DFT results

With PBEsol, we obtain for the band of the O-H stretch of weakly hydrogen-bonded OH bonded to Si (the lower in wavenumber of 2 such; one mode per cell) at the reacting site before the step O-SiMe3* + MoO2Cl2 → O-MoO2Cl* + SiMe3Cl (earlier: SiMe3(NMe2) binds at O-H and loses NMe2 as HNMe2) on alpha-cristobalite SiO<sub>2</sub> (101) surface carrying 4.9 × 10¹⁴ single silanols/cm² (1.6 nm² per periodic cell) (remark: not checked against measurements) an IR intensity per cell with the field normal to the surface of 11 km/mol.